Task: estimate the PET-MAD-S 1.6 (machine-learned potential) result for monoclinic RhCs3ClF5 [Cm].
Answer: lowest ω_opt(Γ) (< 0 if imaginary) 44.21 cm⁻¹

Q: What does PBEsol give for orthorhombic NiCoRu2Sr4Si4 [Fmm2]?
A: The V/N is 22.9 Å³ per atom.

Q: What does PBEsol give for tetragonal Rh5VNb4 [P4/mmm] (-1.5% biaxial strain in the (001) plane) (remark: doubtful)?
A: The strain energy is 8.380 meV/atom.

Task: estimate the PBEsol result for tetragonal AlSn3La12 [P4/mmm].
Answer: density of states N(E) averaged over approximately E_F ± 0.4 eV 1.177 states/eV per atom, VRH shear modulus G 26.41 GPa, VRH Young's modulus 66.78 GPa, elastic modulus C11 71.31 GPa, elastic modulus C12 35.17 GPa and elastic modulus C13 34.98 GPa

Task: estimate the r2SCAN result for Sc5In4Ga [P4/mmm].
Answer: lattice constant a 3.207 angstrom, unit-cell parameter c 21.03 angstrom, density 5.786 g/cm3 and avg. NN distance r_NN 3.067 angstrom

Q: What does PBEsol give for tetragonal AlCr6Si [P4/mmm] (remark: doubtful)?
A: The V/N is 11.8 Å³ per atom.

Q: What does TM give for rhombohedral AuRuF6 [R-3] (remark: doubtful: it includes the strain energy of another functional's geometry)?
A: The formation energy from the elements is -1.40 eV atom⁻¹.

Task: estimate the HISS result for tetragonal Ni12Pt3Mn [P4/mmm] (on the lattice of MnCo3Ni12).
Answer: density of states N(E) averaged over approximately E_F ± 0.4 eV 0.321 states/eV per atom, spin polarization ratio near the Fermi energy -36.59 % and maximum spin magnetic moment on a single atom 3.905 μB

Task: estimate the MGGAC result for monoclinic PS2 [C2/m] (on the lattice of AsS2).
Answer: electron effective mass 0.74 mₑ

Task: estimate the PBEsol result for orthorhombic CoVGe [Pnma] (+2% biaxial strain in the (100) plane).
Answer: V/N 12.7 Å³ per atom

Task: estimate the B3LYP result for Hf3ZrO8 [Cm].
Answer: calculated bandgap energy 5.23 eV

Task: estimate the HSE12s result for cubic Hf4BP3 [Pm-3m] (at 3 GPa).
Answer: density of states N(E) averaged over approximately E_F ± 0.2 eV 0.232 states/eV per atom

Task: estimate the r2SCAN result for orthorhombic CoTiSi [Pnma] (at 8 GPa).
Answer: density of states N(E) averaged over approximately E_F ± 0.4 eV 0.694 states/eV per atom

Task: estimate the HISS result for rhombohedral Mn3CdSe2Te2 [R3m] (at 1.5 GPa) (remark: not the ground state).
Answer: maximum spin magnetic moment on a single atom 4.629 μB

Q: What does HSE06 give for trigonal In3Ni2 [P-3m1] (-1.2% uniaxial strain along [0001])?
A: The density of states N(E) averaged over approximately E_F ± 0.2 eV is 0.259 states/eV per atom.

Task: estimate the BEEF-vdW result for hexagonal LiLuO2 [P6_3/mmc].
Answer: calculated bandgap energy 3.16 eV